DFT results

diamond cubic Si, pair made of a C interstitial and Sn on a lattice site (C_i–Sn_Si), Cs-symmetric defect, net charge -1 | RPBE at r²SCAN's lattice (remark: the defect has a further local mode, which wasn't calculated) | average C–Si bond length (3 bonds of the defect C, 64-site supercell, single k-point): 1.786 angstrom